Calculated properties

With G0W0 from r2SCAN (with r2SCAN's spin-orbit coupling added), we obtain for tetragonal MgBeTe₂ (I4̄2d, no. 122) a calculated minimum direct band gap (G0W0+SOC) of 3.28 eV and a calculated Eg,dir − Eg (G0W0+SOC) of 0.00 eV.
Calculations on SmP3O9 (C2221) with DFT (r2SCAN) (remark: 4f levels left out) yield a calculated energy gap of 6.34 eV.
With RPA, on RPBE's structures, we obtain for the (0001) surface of Ti2Nb2C3 (R-3m) (sites: 1) a RPA adsorption energy of H of -1.25 eV.
With DFT (r2SCAN), we obtain for rhombohedral FeRh₃₆Sn₂₃ (R3, no. 146) (remark: the magnetic order is undecided) a highest magnetic moment on any atom of 3.48 μ_B, a magnetization of 0.05 T, an absolute value of the spin polarization at EF of 2 % and an energy gain of the FM state over the most stable alternative spin configuration of 0.0 meV per magnetic atom.